bare Mo(110), surface Mo atom (bonded to 10 Mo, and to 2 C and Ru of the adsorbate; 0.1 Å above the adsorbate-free surface's top heavy atom) beside intact adsorbed (benzene)(1,3-cyclohexadiene)ruthenium, coverage 0.89 per nm² by r2SCAN on r2SCAN+rVV10 geometries (remark: partly dissociated, with a bond stretched by over 18%) => ground-state Bader charge of Mo 0.29 e, Q<sub>Bader</sub> of Mo (final state, incl. core-hole charge) -0.16 e